{"compound": "single Mo adatom on a pseudomorphic Pd monolayer on Mo(110)", "method": "transition-state theory on RPBE with r2SCAN+rVV10's prefactor", "remark": "not checked against measurements; functionals disagree on its spin; the added element's arrangement is assumed; the prefactor is assumed, and may be tenfold off", "surface exchange rate per path for the adatom at 25 °C [s⁻¹]": 100, "surface exchange rate per path for the adatom at 100 °C [s⁻¹]": 13000, "surface exchange rate per path for the adatom at 250 °C [s⁻¹]": 3e+06, "surface exchange rate per path for the adatom at 400 °C [s⁻¹]": 6.3e+07}
{"compound": "lone Mo adatom on the Zr-alloyed Cu(100) surface, with Zr in 25% of top-layer sites", "method": "transition-state theory on r2SCAN+rVV10", "remark": "not checked against measurements; the adatom is metastable, as it's lower once it enters or rearranges the surface; functionals disagree on its spin; the added element's arrangement is assumed; the prefactor is assumed, and may be tenfold off; only a scale, as the barrier is under 3 kT", "surface exchange rate per path for the adatom at 25 °C [s⁻¹]": 6.2e+12, "surface exchange rate per path for the adatom at 100 °C [s⁻¹]": 7.8e+12, "surface exchange rate per path for the adatom at 250 °C [s⁻¹]": 1.1e+13, "surface exchange rate per path for the adatom at 400 °C [s⁻¹]": 1.4e+13}
{"compound": "lone Mo adatom on the Ta-alloyed Co(0001) surface, with Ta in 25% of top-layer sites", "method": "transition-state theory on r2SCAN+rVV10 with RPBE's prefactor", "remark": "not checked against measurements; the added element's arrangement is assumed; the prefactor is assumed, and may be tenfold off", "surface exchange rate per path for the adatom at 25 °C [s⁻¹]": 1.1e-11, "surface exchange rate per path for the adatom at 100 °C [s⁻¹]": 6.6e-07, "surface exchange rate per path for the adatom at 250 °C [s⁻¹]": 0.19, "surface exchange rate per path for the adatom at 400 °C [s⁻¹]": 200}
{"compound": "iridium adatom on ruthenium (10-10)", "method": "transition-state theory on RPBE with PBEsol's prefactor", "remark": "the same calculation in r2SCAN+rVV10 missed its lab check on barriers; the slab's magnetism may be an artefact; the prefactor is assumed, and may be tenfold off", "surface exchange rate per path for the adatom at 25 °C [s⁻¹]": 2.1e-16, "surface exchange rate per path for the adatom at 100 °C [s⁻¹]": 1.2e-10, "surface exchange rate per path for the adatom at 250 °C [s⁻¹]": 0.00043, "surface exchange rate per path for the adatom at 400 °C [s⁻¹]": 1.8}
{"compound": "lone Ru adatom on the Sb-alloyed Ta(110) surface, with Sb in 25% of top-layer sites", "method": "transition-state theory on PBEsol with r2SCAN+rVV10's prefactor", "remark": "not checked against measurements; probably depends on the cell's size; the added element's arrangement is assumed; the prefactor is assumed, and may be tenfold off", "surface exchange rate per path for the adatom at 25 °C [s⁻¹]": 44000, "surface exchange rate per path for the adatom at 100 °C [s⁻¹]": 1.6e+06, "surface exchange rate per path for the adatom at 250 °C [s⁻¹]": 1e+08, "surface exchange rate per path for the adatom at 400 °C [s⁻¹]": 9.8e+08}
{"compound": "single Ir atom adsorbed on the Ti(0001) surface at a biaxial tensile strain of 3%", "method": "transition-state theory on PBEsol", "remark": "not checked against measurements; the prefactor is assumed, and may be tenfold off", "surface exchange rate per path for the adatom at 25 °C [s⁻¹]": 0.0010, "surface exchange rate per path for the adatom at 100 °C [s⁻¹]": 1.2, "surface exchange rate per path for the adatom at 250 °C [s⁻¹]": 4100, "surface exchange rate per path for the adatom at 400 °C [s⁻¹]": 370000}
{"compound": "single Ru adatom on a coherently strained Cu bilayer on a substrate of Ir(111)", "method": "transition-state theory on PBEsol with r2SCAN+rVV10's prefactor", "remark": "not checked against measurements; the adatom is metastable, as it's lower once it enters or rearranges the surface; it's partly embedded in the top layer; the added element's arrangement is assumed; the prefactor is assumed, and may be tenfold off; only a scale, as the barrier is under 3 kT", "surface exchange rate per path for the adatom at 250 °C [s⁻¹]": 5.1e+11, "surface exchange rate per path for the adatom at 400 °C [s⁻¹]": 8.4e+11}
{"compound": "lone Cu adatom on the Ga-alloyed W(110) surface, with Ga in 25% of top-layer sites", "method": "transition-state theory on RPBE with r2SCAN+rVV10's prefactor", "remark": "not checked against measurements; the added element's arrangement is assumed; the prefactor is assumed, and may be tenfold off", "surface exchange rate per path for the adatom at 25 °C [s⁻¹]": 0.0036, "surface exchange rate per path for the adatom at 100 °C [s⁻¹]": 3.1, "surface exchange rate per path for the adatom at 250 °C [s⁻¹]": 7000, "surface exchange rate per path for the adatom at 400 °C [s⁻¹]": 500000}